Computed values

(100)-oriented β-ZrF₄ surface, reaction Zr* + 4 F* + 2 CH3COOH(g) → Zr vacancy + ZrF2(CH3COO)2(g) + 2 HF(g) at a top Zr atom (originally bonded to 6 F), 1.54 nm² cell; HSE06-D3(BJ)//r2SCAN+rVV10 (remark: r2SCAN+rVV10 missed its lab check on which materials etch); overall reaction energy, normalised to the number of atoms removed 3.31 eV
a-InGaZnO₄ obtained at a quenching rate of 3 K ps⁻¹, O atom (bonded to 1 In, 2 Ga and 1 Zn; 2.96 Å from the defect) at interstitial H (charge +1; as a hydroxyl; nearest metals In at 2.6 Å, In at 2.6 Å, In at 2.6 Å, Zn at 2.7 Å and Zn at 3.0 Å); HSE06 on r2SCAN geometries (remark: such values missed their lab check; a learned potential made the glass); ¹⁷O quadrupolar coupling constant C_Q 2.88 MHz
clean GaSb(110) surface, reaction GeH4(g) → GeH3* + H* (dissociative adsorption; GeH3 goes to the Ga atom and H to the Sb atom) at two bonded surface atoms (bare Ga and bare Sb), 1.58 nm² cell; transition-state theory on rev-vdW-DF2//r2SCAN+rVV10 (remark: r2SCAN+rVV10 missed its lab check on barriers); log10 of the gas-surface reaction rate in s⁻¹ per free site at a reactant gas pressure of 1 Torr and 400 °C -1.8; log10 of the gas-surface reaction rate in s⁻¹ per free site at a reactant gas pressure of 1 Torr and 550 °C -0.8; log10 of the gas-surface reaction rate in s⁻¹ per free site at a reactant gas pressure of 1 Torr and 700 °C 0.0; log10 of the rate constant in s⁻¹ from the adsorbed state at 400 °C 5.6; log10 of the rate constant in s⁻¹ from the adsorbed state at 550 °C 6.9; log10 of the rate constant in s⁻¹ from the adsorbed state at 700 °C 7.8
α-Al₂O₃ (R3̄c), nearest-neighbor Ge_Al–Mg_Al pair, charge -1, spin 1/2, about C3 symmetry, nucleus: Ge with 6 O at 2.02 to 2.04 Å, part of the defect and with the most spin; HSE06 (remark: this charge is never the stable one; the isotropic part lacks core polarization); smallest-magnitude principal value of the ⁷³Ge hyperfine tensor -1589 MHz; ⁷³Ge principal hyperfine coupling constant of intermediate magnitude -1589 MHz; germanium-73 hyperfine interaction along the principal axis of strongest coupling -1596 MHz